Calculated properties

| compound | space group | method | result |
|---|---|---|---|
| As$_2$Cs$_2$Pt | Cmcm, No. 63 | DFT-r2SCAN | V/N 34.5 Å^3/atom |
| Ba2FeInO5 | Imma | r²SCAN+U | ρ 6.10 g/cc; decomposition energy ΔE$_d$ (compound minus competing phases) -36 meV per atom |
| EuF$_6$Li$_2$Sr | Fm$\bar{3}$m, No. 225 | DFT-r2SCAN | maximum on-site magnetic moment 6.86 μ_B; μ$_{0M}$ 0.73 T; energy change from FM to the most stable non-FM ordering 2 meV per magnetic atom |
| Os$_5$PdRe$_4$ | Amm2, No. 38 | DFT-r2SCAN | E$_f$ -0.04 eV atom⁻¹ |
| Cl$_2$CsLi | P$\bar{4}$m2, No. 115 | r²SCAN+rVV10 | ρ 3.24 g/cc; decomposition energy ΔE$_d$ (compound minus competing phases) 25 meV per atom; cohesion energy 3.47 eV atom⁻¹ |
| BeMnAl2O6 | P-1 | DFT-r2SCAN | total magnetic moment per atom 0.00 μB/atom |
| F$_5$TlZr | P2$_1$/c, No. 14 | an optimally tuned hybrid (PBE-based, with a spin-orbit correction) | computed smallest vertical gap minus fundamental gap at the optimally tuned hybrid level 0.05 eV |
| raspite-type O$_4$PbW | - | an optimally tuned hybrid (PBE-based) | tuned short-range Hartree–Fock exchange fraction 22.4 %; second central moment of the Wannier function used in the tuning procedure 1.20 Å² |